Simulation summary

When Sn3PbS4 [Pm-3m] is calculated with PBE, the formation energy is -0.4 eV per atom.
We ran PBEsol on Sr2ZrTiO6(100) [I4/m] (8.4 Å film) and found that its ionization energy is 6.1 eV.